Cd5S3SeTe in Imm2, (010) slab, film 8.5 angstroms in thickness by DFT-r2SCAN => surface formation energy 0.36 J m-2
IrCo2Al intermetallic in P4/mmm, (110) slab, film 5.5 angstroms in thickness by DFT (LDA) => workfunction 4.90 eV
TiNiCuAl intermetallic, (110) thin film, ca. 8 Å thick by DFT-r2SCAN => DOS within ~0.2 eV of E_F 0.613 states/eV per atom
NbCrMo4 in P2/m by DFT-HSE06 => DOS within ~0.4 eV of E_F 0.449 states/eV per atom
Ta2NbW2Mo2 in Amm2 by DFT-PBEsol => DOS within ~0.4 eV of E_F 0.618 states/eV per atom, isotropic shear modulus μ (Hill approximation) 100.8 GPa, E_Hill 267.1 GPa, highest Γ-point phonon frequency of the simulation cell 261.6 cm-1, Ta3W2Mo2–Nb3W2Mo2 mixing energy (Fmmm endmembers as reference) 0.287 meV/atom, Hill-averaged Poisson ratio 0.325
LiScPdSn intermetallic in F-43m by PET-OMAD-S (machine-learned potential) (remark: without LO-TO splitting) => highest-frequency Γ mode without LO–TO splitting 362 cm-1
MnHfF6 (manganese hafnium fluoride) in Fm-3m, neutral hafnium antisite on the manganese site (Hf_Mn), cell size N_atoms = 32 by TASK => net magnetic moment of the simulation cell (spin only) 17 μB, maximum atom-resolved spin moment 4.718 μB
Ca3AuIn3Ge2 (calcium gold indium germanide) in P31m, neutral interstitial boron atom (B_i), cell size N_atoms = 27 by SCAN+rVV10 => DOS within ~0.4 eV of E_F 0.287 states/eV per atom
TaRhNi2 intermetallic in Amm2, neutral rhodium vacancy (V_Rh), cell size N_atoms = 32 by AM05 => DOS within ~0.4 eV of E_F 0.512 states/eV per atom
Mg2Zn3S5 (magnesium zinc sulfide) in I-4m2, (100) slab, film 3.9 angstroms in thickness by DFT-HSE06 => E_vac − E_CBM 2.94 eV
Pd3Te2 (palladium telluride) in Cmcm, platinum incorporated on the palladium sublattice (Pt_Pd) (9-fold site), 8.33% Pt substitution by r²SCAN+SOC => DOS within ~0.4 eV of E_F 0.528 states/eV per atom
Mg2Ga2Al3 intermetallic in C2/m, silicon incorporated on the gallium sublattice (Si_Ga), site fraction 1/8 by DFT (LDA) (remark: doubtful: it includes the strain energy of another functional's geometry) => energy of substitution 0.21 eV
Rb3AuBr2 (rubidium gold bromide) in Immm by DFT-HSE06 => calculated E_g 3.77 eV
La4SbAs2Te in P2/m by HSE12 => DOS within ~0.4 eV of E_F 0.245 states/eV per atom
SnGe5SeTe5 in P1, gallium incorporated on the tin sublattice (Ga_Sn), site fraction 1/4 by DFT-HSE06 => calculated width of the largest electronic gap close to E_F 0.592 eV, calculated electronic gap between occupied and empty levels 0.000 eV
Rb2CuF5 (rubidium copper fluoride) in P4/mmm, chlorine incorporated on the fluorine sublattice (Cl_F) (5-fold site), site fraction 1/20 by DFT-HSE06 => energy of substitution 2.26 eV
Fe2Co in P-3m1 by PBEsol+DMFT => largest persistent d-electron local moment in the paramagnet 2.159 μB, largest instantaneous d-shell magnetic moment 2.527 μB
CsCuS (cesium copper sulfide) in Cmcm by optPBE-vdW (remark: doubtful: it includes the strain energy of another functional's geometry) => formation energy from the elements -0.91 eV/atom
BaCo2Si2 (barium cobalt silicide), (101) thin film, around 11 Å in thickness, indices relative to the ordered structure's axes, outermost Si exchanged for Ge by PBEsol+DMFT => largest persistent d-electron local moment in the paramagnet 0.403 μB, largest instantaneous d-shell magnetic moment 1.398 μB, quasiparticle mass enhancement 1.380
Cd3Zn2S5 (cadmium zinc sulfide) in C2, (100) slab, film 4.5 angstroms in thickness by DFT-HSE06 => surface formation energy 0.67 J m-2
MnFe3Co, (010) film, about 8 Å thick (on the ordered crystal's own axes), with Ni for the outermost Mn by DFT-HSE06 => calculated E_g 0.00 eV
Ni4Au2Cu2Ag intermetallic in Cm by DFT-HSE06 (remark: doubtful: it includes the strain energy of another functional's geometry) => formation energy from the elements 0.01 eV/atom
Sr3CoC3N3 in P63/m, (0001) slab, film 10.7 angstroms in thickness by GAM => E_vac − E_CBM 2.16 eV
Li2HOCl in P4mm, neutral lithium vacancy (V_Li), cell size N_atoms = 40 by DFT (LDA) => net magnetic moment of the simulation cell (spin only) 0.956 μB, maximum atom-resolved spin moment 0.181 μB
HgZn2S2Te in P3m1, selenium incorporated on the sulfur sublattice (Se_S) (site 2 of 4), 25% Se substitution by DFT-r2SCAN => length of lattice vector a 4.102 Å, cell parameter along the c axis 20.59 Å, mean dopant-site bond length (CN = 4) 2.585 Å, volume change per atom 2.312 %
Ti3CrAl2C2 (titanium chromium aluminum carbide) in P3m1, neutral titanium vacancy (V_Ti) (site 1 of 3), cell size N_atoms = 32 by DFT-HSE06 => DOS within ~0.4 eV of E_F 0.308 states/eV per atom, electron spin polarization in an energy window around E_F -6.20 %, maximum atom-resolved spin moment 2.016 μB
Ag2BiSbSe4 in Imma, (110) slab, film 8.6 angstroms in thickness by HSE12s => calculated lowest direct band-gap energy E_dir 1.485 eV
Fe5Al2Si (iron aluminum silicide) in Fmmm, gallium incorporated on the silicon sublattice (Ga_Si), site fraction 1/4 by DFT-PBEsol => length of lattice vector a 5.573 Å, b 5.571 Å, cell parameter along the c axis 11.24 Å, mean dopant-site bond length (CN = 8) 2.415 Å, volume change per atom 0.796 %
Ti3MoC3 (titanium molybdenum carbide) in Cmcm by r²SCAN+SOC => calculated E_g 0.00 eV
Nb3Au2 in I4/mmm, (110) surface, 9.5 Å film by DFT-r2SCAN => ⟨d_NN⟩ 2.760 Å, geometric slab thickness excluding atomic radii 7.364 Å, minimum nearest-neighbour distance 2.695 Å
NiZnGeO4 in Cmcm by DFT-PBEsol (remark: not the ground state) => bulk modulus B 158 GPa
MnPd3Al4 intermetallic in P4/mmm, (110) slab, film 6.3 angstroms in thickness by DFT-PBEsol => workfunction 4.82 eV